DFT results

SrAg2GaGe [I4mm], neutral Ag vacancy, 25-atom cell, from the pure elements; PET-MAD-S 1.6 (machine-learned potential); formation energy 1.0 eV
tetragonal ordered Sr0.5Ca0.5MoO4 [No. 119], neutral Sr self-interstitial, 36-atom cell, μ_i = μ_i(pure element); MS-PBEl (remark: doubtful: it includes the strain energy of another functional's geometry); formation energy 1.0 eV
Y2NiZn7 [P-4m2], neutral Zn vacancy (site 5 of 5), 30-atom cell, from the pure elements; MACE-MPA-0 (machine-learned potential); formation energy 0.8 eV
orthorhombic BiGaO3 [No. 62], neutral Ga-site vacancy, 40-atom cell, μ_i = μ_i(pure element); LDA (remark: doubtful: it includes the strain energy of another functional's geometry); formation energy 6.4 eV
Pb7HgTe8 [Pmmm], neutral Pb vacancy (site 4 of 4), 32-atom cell, from the pure elements; PBEsol; formation energy 1.9 eV
Cd2ZnSeTe2 [I-4m2], neutral Zn vacancy, 30-atom cell, from the pure elements; r2SCAN; formation energy 2.9 eV
Li5Tl2 [R-3m], neutral Li vacancy (site 1 of 3), 28-atom cell, Li-rich; PBEsol; formation energy 0.8 eV
tetragonal Sc5GaTe4 [No. 87], neutral Te-site vacancy, 30-atom cell, μ_i = μ_i(pure element); PBEsol; formation energy 3.6 eV
TiSn2Pt2Se10, neutral Se-site vacancy (next to 1 Sn and 2 Ti) in a sheet, 30-atom cell, μ_i = μ_i(pure element); r2SCAN; formation energy 1.8 eV
monoclinic Ta4MoSe10 [No. 8], neutral Ta-site vacancy (site 1 of 4), 45-atom cell, μ_i = μ_i(pure element); HSE06+D3(BJ) (remark: doubtful: it includes the strain energy of another functional's geometry); formation energy 5.3 eV
tetragonal Ti5Au2Al [No. 139], neutral Au-site vacancy, 32-atom cell, μ_i = μ_i(pure element); MACE-MPA-0 (machine-learned potential); formation energy 2.0 eV
In3As2Sb [P63mc], neutral As-on-Sb antisite, 36-atom cell, from the pure elements; vdW-DF-cx (remark: doubtful: it includes the strain energy of another functional's geometry); formation energy -0.4 eV